Calculated properties

Task: estimate the r²SCAN+rVV10 result for KNbS$_{2}$ in R-3m, No. 166.
Answer: enthalpy of formation -1.43 eV atom⁻¹

Task: estimate the r2SCAN result for Cr$_{3}$AlB$_{4}$ in Pmmm, No. 47.
Answer: enthalpy of formation -0.38 eV atom⁻¹

Q: What does PBE give for KI3 in I-4m2?
A: The enthalpy of formation is -0.75 eV atom⁻¹.
As measured, KI3 (phase not stated) has a formation enthalpy of -76.6 kcal/mol, or -0.83 eV/atom (298 K).

Q: What does r²SCAN+rVV10 give for KCa(OH)$_{3}$ in R3c, No. 161?
A: The enthalpy of formation is -1.80 eV atom⁻¹.

Task: estimate the HSE06 result for BaMgBiF in P4/nmm, No. 129.
Answer: enthalpy of formation -2.02 eV atom⁻¹

Task: estimate the r²SCAN+rVV10 result for CsOH in Cmc2$_{1}$, No. 36.
Answer: enthalpy of formation -1.47 eV atom⁻¹
In experiments on CsOH (Cmcm), the formation enthalpy is -417.2 kJ/mol (298 K).

Task: estimate the HSEsol result for tetragonal CsPbBr$_{3}$.
Answer: enthalpy of formation -1.40 eV atom⁻¹

Q: What does r2SCAN give for YMoN3 in Pnma?
A: The enthalpy of formation is -1.11 eV atom⁻¹.

Task: estimate the rev-vdW-DF2 result for CdInS$_{2}$Cl in P3m1, No. 156.
Answer: enthalpy of formation -0.79 eV atom⁻¹

Task: estimate the HSE06 result for MgSeO$_{4}$ in Cmcm, No. 63.
Answer: enthalpy of formation -1.46 eV atom⁻¹
Experimentally, MgSeO4 (phase not stated) has a formation enthalpy of -968.51 kJ/mol (298 K).

Task: estimate the r²SCAN+rVV10 result for CsReCl$_{5}$ in P4/mmm, No. 123.
Answer: enthalpy of formation -1.25 eV atom⁻¹

Q: What does r2SCAN give for NbSeBr in C2/m, No. 12?
A: The enthalpy of formation is -1.07 eV atom⁻¹.

Q: What does PBE give for Zr2OsPtSb2 in I-42d?
A: The enthalpy of formation is -0.79 eV atom⁻¹.

Q: What does PBE give for HoTm$_{3}$O$_{6}$ in R3, No. 146?
A: The enthalpy of formation is -3.59 eV atom⁻¹.

Task: estimate the r²SCAN+rVV10 result for double perovskite Cs$_{2}$AgAsCl$_{6}$ in Fm-3m, No. 225.
Answer: enthalpy of formation -1.50 eV atom⁻¹

Q: What does r2SCAN give for Np2Se3S2 in P42/mcm?
A: The enthalpy of formation is -1.47 eV atom⁻¹.